Calculated properties

formula  system  functional  remark  result
O vacancy with 2 N in place of 2 O beside it near the interface of orthorhombic HfO2(100) on amorphous SiO2  0.3 Å into the orthorhombic HfO2 from interface 1  HISS  one site in one model; the defect moves or rebonds away from this site; includes a wider rearrangement of the stack; not checked against measurements  passivation reaction energy (negative if exothermic) exchanging atoms with N2 molecules and O2 molecules (Fermi level at mid-gap of orthorhombic HfO2) 5.89 eV
O-vacancy complex with 2 N in place of 2 neighboring O, near the interface between amorphous HfO2 and the amorphous In2O3 beneath it  0.0 Å into the amorphous HfO2 from interface 1  HISS  one site in one model; a lower state of another sort isn't counted; a lower structure may be missing; involves a charge at which two N have bonded as N2 or its anion; the defect moves or rebonds away from this site; an unsure charge correction; its depth differs with its charge; not checked against measurements  ΔE_pass vs. gas-phase N2 and O2 molecules, negative if exothermic, E_F at the mid-gap of a-In2O3 3.52 eV